DFT results

At the rev-vdW-DF2 with HSE06 band edges level, Sn at the Sc position in cubic Sc₂O₃ (at the 8a Wyckoff position, CN = 6 (O), d_avg = 2.12 Å, Δμi = 0 for all exchanged species, referenced to the pure elements) (remark: not checked against measurements) shows an E_form (EF at midgap) of 5.37 eV and a ground-state defect charge for EF − EV = Eg/2 of 1 e. According to r2SCAN+rVV10, the reaction Si-O + NH3 → Si-NH2 + H-O of one molecule with one Si-O bond in amorphous SiOₓ with x = 1.75 (modelled as Si40O70) (at one 1.61 Å bond picked as typical, with the attacked Si bonded to 4 O, and the leaving O to 2 Si at an angle of 142° to the bond) (remark: barely checked against measurements; the glass is a bond-switching model; probably about 0.2 eV too low, to judge by coupled cluster on molecules) has an E(TS) − E(free molecule) − E(empty glass) of 1.63 eV. At the r2SCAN+rVV10 level, silicon (100) surface, initially bare with p(2×2) buckled dimers, after adsorption of 6.8 × 10¹⁴ HF molecules/cm² (cell area 1.18 nm²) (remark: a rebuilt layer, which a real surface needn't reach; this method missed its lab check on level shifts) shows a slab VBM vs. vacuum of -6.23 eV and a CBM of the slab vs. vacuum of -4.62 eV. According to r2SCAN with HSE06 band edges, H on P's site in zinc-blende AlP (F-43m) (remark: a further charge may be stable) has a maximum stable charge state, q_max of 2 e.